{"formula": "strontium yttrium tantalate", "sg": "I4/m, #87", "case": "(114) surface plane", "xc": "r²SCAN", "γ_surf [J/m²]": 1.4}
{"formula": "TlBa2Cr2F11", "sg": "I4/mmm, #139", "case": "(103) surface plane", "xc": "r2SCAN+U", "γ_surf [J/m²]": 0.4}